Computed values

MnBe intermetallic in Pm-3m, no. 221 by r2SCAN meta-GGA → crystallographic density D_x 5.24 g/cm3, E_compound − E_competing phases 40 meV per atom, crystal binding energy relative to isolated atoms 3.65 eV/atom, electronic DOS g(E_F) 0.31 per eV per atom
rutile MgF2 in P42/mnm by r2SCAN meta-GGA → crystallographic density D_x 3.18 g/cm3, E_compound − E_competing phases -3803 meV per atom, crystal binding energy relative to isolated atoms 4.99 eV/atom [expt.: density = 3.148 g/cm³ (theoretical density), cohesive energy = 1471 kJ/mol, or 5.082 eV per atom (atomization energy of the solid, per formula unit)]
Cu12Ge5PbS24Zn6 in P1, no. 1 by r²SCANh → theoretical VBM–CBM gap 0.3 eV
H2Si2C2O in P-3m1, no. 164 by HSE06 hybrid DFT → theoretical lowest direct bandgap 5.57 eV
AgF6GeK in P321, no. 150 by HSE06 hybrid DFT → magnetic moment per atom 0.0 μB/atom
copper gold tantalum telluride (CuAu2TaTe4) in I222, no. 23 by r²SCAN+rVV10 → crystallographic density D_x 8.38 g/cm3, E_compound − E_competing phases 123 meV per atom, crystal binding energy relative to isolated atoms 3.88 eV/atom
NiZrTe2 in P3m1 by r2SCAN meta-GGA → crystallographic density D_x 6.25 g/cm3, crystal binding energy relative to isolated atoms 4.59 eV/atom
platinum boride (Pt2B) in P-3m1, no. 164 by r²SCAN+D4 → magnetic moment per atom 0.0 μB/atom